Calculated properties

Hf4Ti4Si5 [Cmmm] by MACE-MPA-0 (machine-learned potential) (remark: doubtful: it relaxed to a cell whose proportions differ from the given one's by over 8%) -> mean atomic volume 18.3 Å^3/atom
ordered W0.5Mo0.5O3 [Pmm2], +2.25% shear deformation between [010] and [100] by HSE06@PBE -> computed band gap 1.83 eV
ordered Mg0.5Cd0.5Te [P3m1] by DFT (PBE) -> computed band gap 1.27 eV
GaAlPSb [Pmm2] by SevenNet-0 (machine-learned potential) (remark: without LO-TO splitting) -> highest optical phonon frequency at Γ 370 cm-1
Ag2Te [F-43m], pressurized to 2 GPa by DFT (r2SCAN) (remark: doubtful: the average over energy may be far from the value at the Fermi level itself, and can even change the other way) -> density of states within about 0.2 eV of the Fermi energy 0.038 states/eV per atom
ordered In0.5Ga0.5S, two-dimensional (2D) nanosheet, in the unit cell of InGaSe2 by HSEsol -> electron affinity (EA) 4.82 eV
HfMo2N3 [P-6m2] by DFT (PBE) -> density of states within about 0.4 eV of the Fermi energy 0.413 states/eV per atom
Al2NP [R3m], under uniaxial strain of +1.6% in the [1-100] direction, other dimensions fixed by r²SCAN+D3(BJ)-ATM (remark: without LO-TO splitting) -> highest optical phonon frequency at Γ 658 cm-1
CuPt-ordered InAlP2 [R3m], -2.4% biaxial strain in the (0001) plane by DFT (PBEsol) -> electron effective mass m* 0.30 mₑ
MgZnHfSnO6 [R3], +1.2% uniaxial strain parallel to [0001] by DFT (PBEsol) -> strain-induced change in total energy 0.929 meV/atom, σ (uniaxial, tension positive) 2.394 GPa
Pb2MgMoO6 [I4/m], -3% (001) biaxial strain by HSE06@PBE -> computed band gap 2.78 eV
CsSnClI2 [P4/mmm] by MACE-MPA-0 (machine-learned potential) -> c44 5.81 GPa